| formula | case | theory | remark | BDE(0 K) [eV] |
|---|---|---|---|---|
| H atom loss from gaseous GeH2Cl2 to form GeHCl2 | - | CCSD(T)//ωB97X-D3(BJ) | not checked against measurements | 3.48 |
| F atom loss from gaseous SiFBr3 to form SiBr3 | - | PBE0-D3(BJ)//ωB97X-D3(BJ) | not checked against measurements | 6.12 |
| the gas-phase dissociation SnBrI3 → SnBrI2 + I | - | B2GP-PLYP-D3(BJ)//ωB97X-D3(BJ) | not checked against measurements | 2.32 |
| bond scission in a free GeCl(NH2)3 molecule to form GeCl(NH2)2 and NH2 | - | CCSD(T)//ωB97X-D3(BJ) | not checked against measurements | 3.78 |
| I atom loss from gaseous SI2 to form SI | - | ωB97M-V//ωB97X-D3(BJ) | not checked against measurements | 1.52 |
| bond scission in a free C2F5CN molecule to form C2F5 and CN | parent molecule: pentafluoropropionitrile | r2SCAN-D4//ωB97X-D3(BJ) | not checked against measurements | 4.52 |
| the gas-phase dissociation AlH2(NEtMe) → AlH2 + NEtMe | - | ωB97M-V//ωB97X-D3(BJ) | not checked against measurements | 4.08 |
| gas-phase dissociation SiCl3(acac) → SiCl2(acac) + Cl | acac: acetylacetonato | r2SCAN-D4//ωB97X-D3(BJ) | not checked against measurements | 2.83 |
| reaction BiF(g) → Bi(g) + F(g) | - | r2SCAN-D4//ωB97X-D3(BJ) | not checked against measurements | 3.98 |
| the gas-phase dissociation GaCl(NH2) → GaCl + NH2 | - | B2GP-PLYP-D3(BJ)//ωB97X-D3(BJ) | not checked against measurements | 1.37 |
| the gas-phase dissociation NHEt → MeCH=NH + H | parent molecule: ethylaminyl radical | B2GP-PLYP-D3(BJ)//ωB97X-D3(BJ) | not checked against measurements | 1.08 |
| Cl atom loss from gaseous AuCl(PH3) to form Au(PH3) | - | ωB97M-V//ωB97X-D3(BJ) | not checked against measurements | 4.50 |